crystal	system	theory	remark	E(segregated) − E(most stable site in bulk CuAl₂) [eV]
interstitial C at the 31° (5̄ 3̄ 4)/(3̄ 2 1) asymmetric grain boundary in θ-CuAl₂	rank 13 among 95 sites, lowest MLIP energy first, solute density 0.91 nm⁻²	RPBE	not checked against measurements	0.07